Simulation summary

Formula  Case  Functional  Remark  Result
amorphous ternary oxide containing gallium and zinc in a mole ratio of 1 to 1  Zn atom (neighbours O at 1.98, 1.99, 2.02 and 2.09 Å; nearest metal Ga at 2.98 Å; 4.38 Å from the defect) at an O vacancy (charge +1; the missing O was bonded to 4 Zn; nearest metals Zn at 1.9 Å, Zn at 1.9 Å, Zn at 2.1 Å, Zn at 2.8 Å and Ga at 3.3 Å)  DFT-r2SCAN  a learned potential made the glass; this form is never the stable one in HSE06  net s spin on the atom (in its PAW sphere) 0.003 electrons; net p spin on the atom (in its PAW sphere) 0.001 electrons; net d spin on the atom (in its PAW sphere) 0.001 electrons
amorphous InGaZnO4 (a-InGaZnO4)  H atom (neighbours In at 1.87 Å (which has 5 O), In at 2.09 Å (4 O); nearest O at 2.65 and 2.73 Å) at an O vacancy holding one H (charge 0; as H on metal; the missing O was bonded to 1 In, 1 Ga and 1 Zn; nearest metals In at 1.9 Å, Zn at 2.0 Å, Ga at 2.3 Å, In at 2.8 Å and In at 3.5 Å)  LAK on r2SCAN geometries  a learned potential made the glass; it may ionize in a larger cell; this form is never the stable one in HSE06  net s spin on the atom (in its PAW sphere) 0.028 electrons